α-SnO [P4/nmm], F on O's site by HSE06 hybrid DFT -> nearest-neighbour F–Sn distance, charge state +1 2.36 angstrom, off-center displacement of F (charge state +1) 0.01 angstrom